First-principles data

compound  space group  system  functional  result
calcium platinum oxide (Ca2Pt3O8)  R-3m  ion: Ca, by: vacancy  the learned potential PET-MAD (on structures that it relaxed and DFT didn't)  activation energy for Ca vacancy hopping (machine-learned force field) 1.49 eV; 3D percolation barrier for calcium vacancy hopping, computed with a machine-learning force field (MLFF) 1.49 eV
calcium zirconium sulfide (Ca2Zr3S8)  R-3m  ion: Ca, by: vacancy  the learned potential PET-MAD (on structures that it relaxed and DFT didn't)  activation energy for Ca vacancy hopping (machine-learned force field) 1.14 eV